Compound & Space group & Functional & Remark & Highest zone-center phonon [cm⁻¹] \\
\hline
Ba2HfMoO6 & I4/mmm & r²SCAN+U & without LO-TO splitting & 805 \\
La2Mo2O7 & Pnnm & r²SCAN+U & without LO-TO splitting & 720 \\